- Si-doped tetragonal HfO2 (P42/nmc) with 6.25% of the cation sites substituted, Hf30Si2O64 SQS supercell, one configuration, matched to the polar phase's (001) plane at +1% biaxial strain, own lowest-energy orientation: r2SCAN+rVV10 (remark: this method missed its lab check; the polar phase is strongly distorted; the tetragonal cell is distorted, and is tetragonal only on average) energy relative to the polar orthorhombic Pca2_1 film -18.2 meV per formula unit
- 4H-SiC (space group P63mc), Zn on Si's site, 4H polytype, hexagonal (h) Si site, neutral, 2 unpaired electrons, averaged over directions: HSE06 (partly with r2SCAN force constants) + T-matrix and Boltzmann transport (remark: the same calculation in r2SCAN missed its lab check; leaves out scattering by the defect's spin or reorientation; rough, as it's largely extrapolated to long waves; rough, as its electronic state depends on the k-points) κ_lat(300 K) at a defect concentration of 1×10²¹ cm⁻³ 63.8 W/mK
- Cl-substituted bixbyite In2O3(111) (initially bare, 0.6 O nm⁻² replaced, 2 Cl for each), reaction O(surface) + Cl2(g) → 2 Cl(surface) + 1/2 O2(g), 1.78 nm² supercell: HSE06//r2SCAN+rVV10 (remark: not checked against measurements) mean reaction energy between zero coverage and this coverage -2.27 eV
- α-cristobalite SiO2(101) with 4.9 single silanols per nm², recoil ejection of Si(OH) from the surface, recoil: 25.19 eV to whole Si(OH), direction: outward normal, Si-O bonds to surface: 3, depth of group's Si below highest atom: 1.59 Å, cell: 1.63 nm², temperature: 0 K, one trajectory: r2SCAN molecular dynamics largest displacement of any substrate atom when the Si(OH) fragment breaks free of the surface 2.21 angstrom